First-principles data

Compound	Space group	System	Functional	Remark	Result
AlCr3FeMgO8	R3m, No. 160	-	GGA-PBEsol	not the ground state	density of states within about 0.4 eV of the Fermi level 0.232 states/eV per atom; spin polarisation near the Fermi level -77.46 %; largest spin moment on one atom 3.317 μB
InCuCoSc	F-43m, No. 216	-	r²SCAN	-	density of states within about 0.4 eV of the Fermi level 0.380 states/eV per atom; spin polarisation near the Fermi level 6.01 %; largest spin moment on one atom 1.724 μB
Ag4Zr4Si3Ge5	I4mm, No. 107	-	r²SCAN	-	density of states within about 0.4 eV of the Fermi level 0.377 states/eV per atom; energy of mixing from ZrAgGe2 and ZrAgSi2 in the P4/nmm structure 9.618 meV/atom
NbTaSr2O6	P4/mmm, No. 123	neutral Ta self-interstitial (Ta_i), 30-site supercell	GGA-PBEsol	-	density of states within about 0.4 eV of the Fermi level 0.275 states/eV per atom
SnSc4GeSe2	P2/m, No. 10	-	GGA-PBEsol	-	density of states within about 0.4 eV of the Fermi level 0.365 states/eV per atom; energy of mixing from Sc2GeSe and Sc2SnSe in the R-3m structure 19.07 meV/atom
MAX-phase GaTa2C	-	Mo on the Ta site (Mo_Ta), substitution level 1/16	vdW-DF3-opt1	-	density of states within about 0.4 eV of the Fermi level 0.376 states/eV per atom
Ta2NbV2C5	R3m, No. 160	neutral vanadium monovacancy (v_V) (site 1 of 2), 40-site supercell	SCAN+rVV10	-	density of states within about 0.4 eV of the Fermi level 0.357 states/eV per atom
niobium carbide (NbC)	P63/mmc, No. 194	vanadium on the Nb site (site 1 of 2), substitution level 1/24	GGA-PBEsol	-	density of states within about 0.4 eV of the Fermi level 0.392 states/eV per atom
RuCo4Ni2	I4mm	neutral Co vacancy (next to 4 Co, 4 Ni and 4 Ru), 35-atom cell	GGA-PBEsol	-	density of states within about 0.4 eV of the Fermi level 1.321 states/eV per atom; spin polarisation near the Fermi level -41.10 %; net spin moment of the cell 33.79 μB; largest spin moment on one atom 1.720 μB
ThSi2-type yttrium disilicide	-	Rh on the Si site (Rh_Si), substitution level 1/20	GGA-PBEsol	-	density of states within about 0.4 eV of the Fermi level 0.412 states/eV per atom
Ir2WV	P4/mmm, No. 123	neutral H interstitial (H_i), 32-site supercell	r2SCAN+SOC	-	density of states within about 0.4 eV of the Fermi level 0.693 states/eV per atom
Si5C	Cmc21, No. 36	N on the C site (N_C), substitution level 1/6	GGA-PBEsol	-	density of states within about 0.4 eV of the Fermi level 0.126 states/eV per atom
Ni4La2MgGe3	P-4m2, No. 115	-	HSEsol	-	density of states within about 0.4 eV of the Fermi level 0.490 states/eV per atom
β-Mn-type Al2Mo3C	-	Zr on the Mo site (Zr_Mo), substitution level 1/12	r²SCAN	-	density of states within about 0.4 eV of the Fermi level 0.558 states/eV per atom
AlSc2	P63/mmc, No. 194	-	GGA-PBEsol	-	density of states within about 0.4 eV of the Fermi level 1.133 states/eV per atom
Cu3TiS4	I-42m, No. 121	neutral Ti monovacancy (V_Ti), 32-site supercell	r²SCAN	-	density of states within about 0.4 eV of the Fermi level 0.709 states/eV per atom
Ag4Sc3Ge2	P31m, No. 157	neutral Ag monovacancy (V_Ag) (9-fold site), 27-site supercell	r²SCAN	-	density of states within about 0.4 eV of the Fermi level 0.496 states/eV per atom
MnFe3Co4Ni8	Pmm2	-	LDA	-	density of states within about 0.4 eV of the Fermi level 1.127 states/eV per atom; spin polarisation near the Fermi level -14.10 %; largest spin moment on one atom 2.796 μB
L12 Ru3Nb	Pm-3m, No. 221	Ge on the Nb site (Ge_Nb), with 25% germanium	MVS	-	density of states within about 0.4 eV of the Fermi level 1.066 states/eV per atom
Au5Pd2Mg	Pbam, No. 55	Zn on the Au site (Zn_Au) (site 3 of 3), substitution level 1/20	HSE06	-	density of states within about 0.4 eV of the Fermi level 0.210 states/eV per atom
Al3Fe5B2	P4/mbm, No. 127	neutral Fe monovacancy (V_Fe) (4-fold site), 40-site supercell	r2SCAN+rVV10	doubtful	density of states within about 0.4 eV of the Fermi level 0.570 states/eV per atom; spin polarisation near the Fermi level -37.05 %; net spin moment of the cell 27.82 μB; largest spin moment on one atom 1.806 μB
B20 nickel monosilicide	-	-	rSCAN	-	density of states within about 0.4 eV of the Fermi level 0.324 states/eV per atom
SnRhZr	P-62c, No. 190	Ir on the Rh site (Ir_Rh) (9-fold site), substitution level 1/12	r²SCAN	-	density of states within about 0.4 eV of the Fermi level 0.357 states/eV per atom
Sc4O	C2/c, No. 15	-	BEEF-vdW	-	density of states within about 0.4 eV of the Fermi level 1.423 states/eV per atom